Calculated properties

Compound; Space group; Case; Method; Remark; Result
anatase TiO2; I41/amd; vanadium at the Ti position, total spin moment of 0 μB in the +1 charge state and 1 μB in the 0 charge state; r2SCAN; such values missed their lab check; "reorganization energy in charge state +1, from the optimized geometry of charge state 0 0.77 eV; Huang–Rhys factor in charge state +1, starting from the geometry of charge state 0 14; ħΩ (charge +1, +1/0 configuration coordinate) 44 meV; reorganization energy in charge state 0, from the optimized geometry of charge state +1 0.79 eV; Huang–Rhys factor in charge state 0, starting from the geometry of charge state +1 14; ħΩ (charge 0, +1/0 configuration coordinate) 45 meV"
quartz (SiO2); P3221; defect pair of interstitial Cu and Sn at the Si position, charge 0, spin 1/2, about C1 symmetry, nucleus: O with 1 Si at 1.59 Å and 1 Sn at 1.97 Å, 1.97 Å from the atom with the most spin; r2SCAN on HSE06 geometries; this charge is never the stable one; "C_Q(¹⁷O) -4.06 MHz; Voronoi spin population of the atom 0.141 electrons"
4H-SiC; -; defect pair of Mg at the Si position and F at the C position, most favourable atomic arrangement for each defect charge; r2SCAN; not checked against measurements; "lowest diagonal component of the elastic dipole tensor in its principal axes, for charge state -1 and a Fermi level at the valence band edge (positive if it swells the crystal) 0.7 eV; middle principal elastic dipole moment at charge -1, Fermi level at VBM (sign convention: positive expands the crystal) 9.8 eV; maximum principal elastic dipole, charge -1, E_F − E_VBM = 0 (positive for expansion) 34.0 eV"
Si-doped AlP (F-43m, 6.25% of Al sites substituted, 1.5×10²¹ cm⁻³); -; periodically doped with neutral impurities, r2SCAN cell parameters from before doping, excluding SOC; LAK on r2SCAN geometries; not checked against measurements; "rigid-band E_F − E_CBM of the pure host at equal electron concentration 0.477 eV; Fermi-level DOS of the undoped crystal in the rigid-band approximation (RBA) at the same electron density n 5.8e+21 per eV per cm³"
amorphous In-Ga-Zn oxide (In:Ga:Zn = 2:1:3); -; O atom (bonded to 2 In, 1 Ga and 1 Zn at 1.85 to 2.52 Å), defect-free, quenched sample 3; HSE06 on r2SCAN geometries; "such values missed their lab check; a learned potential made the glass"; NQCC C_Q for ¹⁷O -3.84 MHz
rearranged bare monoclinic ZrO2(001) after adsorption of 16.8 HF/nm²; -; reaction HF(g) → HF(surface, split or whole), surface unit cell of 1.07 nm²; r2SCAN+rVV10; "not checked against measurements; a rebuilt layer, which a real surface needn't reach"; "average reaction energy from zero to this coverage -1.54 eV; incremental reaction energy, averaged from 11.2 per nm² up to this coverage -1.03 eV"
the reaction NH3* → NH2* + H* on Mo(110) precovered with 6.2 I per nm²; -; 1.12 nm² cell; r2SCAN+rVV10//rev-vdW-DF2; the same calculation in rev-vdW-DF2 missed its lab check on clean surfaces' barriers; "activation energy (E_a) relative to the adsorbed reactant state 1.05 eV; activation energy of the reverse reaction from the separately adsorbed products 1.67 eV; ΔE_TS relative to the clean surface (gas-phase reference for both) 0.53 eV"
interstitial H near the interface of Al2O3 on cation-terminated In0.5Ga0.5As(001); -; 7.3 Å into the In0.5Ga0.5As from interface 1, the upper cation-terminated (001) face of In0.5Ga0.5As against Al2O3, bonded to 1 As at charge +1, bonded to 1 Ga at charge -1; HSE06; "one site in one model; this method missed its lab check"; isotropic part of the 75As hyperfine tensor at the atom with the largest spin, charge state 0 413.4 MHz
rupture of the Si–O bond in the Si(OH)2-O moiety of the Si(OH)2O(SiH2O) ring (a cluster mimicking strained SiO2) by H3PO4 in aqueous medium; -; 3 additional explicit H₂O, etchant at 1 mol L⁻¹, associative reaction path; ωB97M-V/C-PCM//B3LYP-D4; this method missed its lab check; ΔG(separated reactants → intermediate adduct) at 25 °C -12.1 kJ/mol
amorphous Al2O3 on an amorphous InGaZnO4 substrate; -; "O atom (bonded to 2 Ga at 1.83 to 2.12 Å and 2 Zn at 2.00 to 2.03 Å; 1.8 Å from the defect's centre; 3.8 Å into the amorphous InGaZnO4 from the interface) at an O vacancy (charge +2; 3.9 Å into the amorphous InGaZnO4 from the interface) in a stack"; r2SCAN ΔSCF on HSE06 geometries; "atoms' shifts narrowly missed their lab check; one small model of the interface; includes a wider rearrangement of the stack; an unsure alignment"; O 1s core-level shift (CLS) referenced to the same atom in the defect-free cell 0.35 eV
O2(ads) → 2 O(ads) on Cp-covered Ir(111) (1.2 Cp nm⁻²); -; 1.61 nm² surface supercell; RPBE//rev-vdW-DF2; -; "activation energy (E_a) relative to the adsorbed reactant state 0.01 eV; activation energy of the reverse reaction from the separately adsorbed products 2.18 eV"
pre-reaction adduct of Mo(CO)5 and SiH(OSiH3)3 on the gas-phase pathway to MoH(Si(OSiH3)3)(CO)5; -; "singlet; second reactant: a molecular model of a hydride; surface modeled: silica"; ωB97M-V//ωB97X-D3(BJ); not checked against measurements; enthalpy minus the summed enthalpies of the isolated reactants, all at 298 K -81.3 kJ/mol
reaction Si2H6* → 2 SiH3* on Ni/Si-terminated NiSi(111) precovered with 1.3 iPr-amd per nm²; -; 1.54 nm² cell, iPr-amd: N,N'-diisopropylacetamidinate; harmonic transition-state theory on r2SCAN+rVV10//rev-vdW-DF2; "the same calculation in rev-vdW-DF2 missed its lab check on clean surfaces' barriers; any barrier to entering the layer is left out"; log₁₀ of the reaction probability per gas-surface collision at 300 °C, without blocking by the layer -4.1
CH3CH2OH* → CH3CH2O* + H* on Rh(111) at an hfac precoverage of 1.3 nm⁻²; -; 1.57 nm² cell, hfac: hexafluoroacetylacetonate; harmonic transition-state theory on r2SCAN+rVV10//rev-vdW-DF2; "the same calculation in rev-vdW-DF2 missed its lab check on clean surfaces' barriers; the slab's lower magnetic state isn't used"; "log10 of the rate constant of the forward reaction in s⁻¹ at 200 °C 2.8; log10 of the rate constant of the forward reaction in s⁻¹ at 300 °C 4.6; log10 of the rate constant of the forward reaction in s⁻¹ at 400 °C 5.8; log10 of the backward rate constant in site⁻¹ s⁻¹ at 300 °C and unit coverages 3.1"
rs-AlN doped with 2.08 cation% Ti and 2.08 anion% C; -; fully relaxed Al47TiCN47 supercell, one special quasi-random structure; r2SCAN+rVV10; -; "effective CN of C 5.9; mean bond distance of C to its bonded neighbours 2.012 angstrom"
Ti; P63/mmc; isolated 2.32 nm thick (0001) slab, 10-atomic-layer-thick film; r2SCAN; magnetic here, unlike the bulk, perhaps spuriously; "relaxed interlayer spacing d_1,2 (layers numbered from the top) 2.199 angstrom; relaxed interlayer spacing d_2,3 (layers numbered from the top) 2.405 angstrom; relaxed interlayer spacing d_3,4 (layers numbered from the top) 2.289 angstrom"
amorphous In-Zn oxide (In:Zn = 5:1); -; "In atom (neighbours O at 2.02, 2.14, 2.23 and 2.36 Å; H at 1.75 Å; nearest metal In at 3.16 Å; 1.75 Å from the defect) at an O vacancy with one H 2.1 Å away (charge -1; as H on metal; the missing O was bonded to 3 In; the metals nearest to the vacant site are In at 1.7 Å, In at 1.8 Å, In at 2.2 Å, In at 3.6 Å and In at 3.9 Å)"; LAK on r2SCAN geometries; "such values missed their lab check, which had only other elements; a learned potential made the glass; the structure isn't a minimum in HSE06; metals trap two of the electrons, and in HSE06 such forms are almost never as stable as charge +1"; "indium-115 quadrupolar coupling C_Q -414 MHz; EFG asymmetry parameter η 0.67"
gas-phase ligand-exchange intermediate (reactants AlF3 + In(CH3)3, products Al(CH3)F2 + In(CH3)2F); -; singlet spin state, old bonds retained alongside the new; PW6B95-D3(BJ)//ωB97X-D3(BJ); not checked against measurements; enthalpy minus the summed enthalpies of the isolated reactants, all at 298 K -133.9 kJ/mol
HfSiO4; I41/amd; Al on Si's site next to F on O's site, charge +1, spin 1/2, about C1 symmetry, nucleus: O with 1 Si at 1.63 Å and 2 Hf at 2.11 to 2.31 Å, 2.76 Å from the atom with the most spin; HSE06; -; "isotropic hyperfine parameter a for ¹⁷O -5.02 MHz; anisotropic part b of the ¹⁷O hyperfine interaction (A∥ = a_iso + 2b) -6.41 MHz; C_Q(¹⁷O) 3.03 MHz; EFG asymmetry parameter η 0.80; Voronoi spin population of the atom 0.034 electrons; s-orbital spin population in the atom's PAW sphere 0.001 electrons"
NH2OH-induced Si-O bond rupture in the SiF3-OSiH3 cluster model of SiO2 in aqueous media with the reagent's O as the donor atom; -; 3 additional explicit H₂O, etchant at 1 mol L⁻¹, associative reaction path; ωB97M-V/SMD//B3LYP-D4; this method missed its lab check; "Gibbs free energy of activation ΔG‡ at 25 °C for the greatest climb from the reactants or any previously reached minimum 37.0 kJ/mol; log10 of the reaction rate per bond in 1/s from the Eyring equation at 25 °C with 1 M etchant 6.3"
Mn_2/O-TiN(111) (full O layer on the next N sites); -; lowest-energy structure found, unreacted with the surface; RPBE; "the same calculation in r2SCAN+rVV10 missed its lab check; an idealized termination"; "per-atom dissociation energy of the supported cluster into isolated adatoms -0.18 eV; E_detach (one atom to an isolated adatom) -0.36 eV; binding energy per atom relative to free atoms (positive = bound) 1.90 eV"
single Bi adatom on unpassivated W-terminated WC(0001); -; -; r2SCAN+rVV10; -; "d_TS(ad–W), shortest, lowest-barrier hop 2.69 angstrom; height above the topmost atom of the clean surface at the saddle point of the lowest-barrier hop 2.35 angstrom; Bader partial charge at the lowest-barrier hop's transition state -0.20 e; magnitude of the adatom's Hirshfeld spin moment at the transition state of the lowest-barrier hop 0.00 μ_B"
Ru2Al3; I4/mmm; vacancy-mediated Ge diffusion, Al-site substitutional–vacancy pair, vacancy also on the Al site; RPBE on r2SCAN geometries; "the same calculation in r2SCAN missed its lab check; an upper bound"; activation energy for diffusion with a frozen-in vacancy concentration 0.73 eV
bare Si(111), with adatoms and rest atoms (2×2); -; "surface Si atom (bonded to 3 Si, and to C of the adsorbate; 1.1 Å below the adsorbate-free surface's top heavy atom) beside reacted AlMe3 (split into C2H6Al (on Si) and CH3 (on Si)), coverage 0.65 per nm²"; HSE06 ΔSCF on r2SCAN+rVV10 geometries; "its lab check passed, but had no case like this; the real surface's full reconstruction is left out; other products may be lower"; "BE(Si 2p3/2) relative to E_vac of the surface prior to adsorption (single-line experimental calibration) 104.16 eV; ΔBE(Si 2p3/2) vs. the substrate peak 0.05 eV"
a-InGaZnO4 model prepared by cooling at 3 K/ps; -; "Ga atom (with a share of the trapped electrons; neighbours O at 1.85, 1.90 and 1.90 Å; nearest metal Zn at 2.71 Å; 1.59 Å from the defect) at an O vacancy (charge 0; the missing O was bonded to 1 In, 1 Ga and 1 Zn; nearest metals Ga at 1.6 Å, Zn at 1.6 Å, In at 1.9 Å, Ga at 3.5 Å and Ga at 3.6 Å)"; r2SCAN; "such values missed their lab check; a learned potential made the glass"; "⁷¹Ga NMR quadrupolar coupling parameter C_Q -8.7 MHz; EFG asymmetry parameter η 0.50"
γ-InSe (R3m) with Cd on 3.12% of the In sites (5.3×10²⁰ cm⁻³); -; bulk layered crystal, periodic array of neutral dopants, site beside 3 Se and 1 In (in its layer's lower half, along z), at the undoped r2SCAN+rVV10 lattice, site symmetry 3m, no spin-orbit coupling; r2SCAN on r2SCAN+rVV10 geometries; "not checked against measurements; another form is close in energy, and other methods may prefer it"; "distance of the Fermi level below the top of the valence band when as many holes are added to the undoped host's rigid bands 0.312 eV; rigid-band density of states at the Fermi level of the undoped host at the same hole concentration 2.9e+21 per eV per cm³"
diamond-cubic Ge; Fd-3m; defect pair of a substitutional S atom and a substitutional As atom, at the experimental lattice parameters, charge state +1; r2SCAN; "such values missed their lab check; one k-point can split like atoms by about 0.3 eV"; "Ge 2p binding-energy shift from the defect-free crystal in the initial-state approximation (average of 3 atoms 2.9 Å from the defect center) 0.81 eV; Ge 2p binding-energy shift from the defect-free crystal in the initial-state approximation (average of 3 atoms 3.4 Å from the defect center) 0.27 eV; Ge 2p binding-energy shift from the defect-free crystal in the initial-state approximation (average of 5 atoms 4.0 Å from the defect center) 0.31 eV; Ge 2p binding-energy shift from the defect-free crystal in the initial-state approximation (average of 5 atoms 4.3 Å from the defect center) 0.20 eV; Ge 2p binding-energy shift from the defect-free crystal in the initial-state approximation (average of 3 atoms 4.8 Å from the defect center) 0.15 eV"
c-In2O3; -; defect pair of Ti at the In position and Si at the In position, charge +2, C1 symmetry, local vibrational mode: the 3rd highest of 5 found about its light atoms; HSE06 at r2SCAN's lattice; its lab check passed, but had no case like this; harmonic frequency 757 cm⁻¹
the gas-phase ligand exchange Ru(CH2CHCH2)2(cod) + AlCl3 → Ru(CH2CHCH2)(cod)Cl + Al(CH2CHCH2)Cl2; -; cod: 1,5-cyclooctadiene; PBE0-D3(BJ)//ωB97X-D3(BJ); not checked against measurements; molar reaction enthalpy Δ_rH at T = 298 K 117.6 kJ/mol
alpha-AlF3 (01-12) slab with one surplus AlF3 formula unit on the surface; -; reaction Al* + 3 F* + 2 Hdmae(g) → AlF(dmae)2(g) + 2 HF(g) (dmae = 2-dimethylaminoethoxide) at the added Al atom (originally bonded to 5 F), surface unit cell of 1.92 nm²; RPBE//r2SCAN+rVV10; r2SCAN+rVV10 missed its lab check on which materials etch; overall reaction energy per removed atom 1.66 eV
HfZrO4; Pc; Sc on Hf's site next to a vacancy of O, polar orthorhombic phase, Hf and Zr in alternate (001) planes, charge +2, spin 1/2, on the O site with 2 Hf and 1 Zr at a mean 2.11 Å, about C1 symmetry, nucleus: Sc with 6 O at 2.05 to 2.24 Å, part of the defect, 2.24 Å from the atom with the most spin; DD-PBE0 on HSE06 geometries; -; Voronoi spin population of the atom -0.008 electrons
amorphous Ga-Zn oxide (Ga:Zn = 1:2); -; "O atom (neighbours Ga at 1.88 Å (which has 5 O), Zn at 1.97 Å (4 O), Zn at 1.98 Å (3 O), Zn at 1.98 Å (3 O); 2.61 Å from the defect) at an O vacancy (charge 0; the missing O was bonded to 1 Ga and 2 Zn; nearest metals Ga at 1.5 Å, Zn at 1.5 Å, Zn at 2.1 Å, Ga at 3.2 Å and Zn at 3.4 Å)"; r2SCAN; "such values missed their lab check; a learned potential made the glass"; "NQCC C_Q for ¹⁷O 3.09 MHz; EFG asymmetry parameter η 0.46"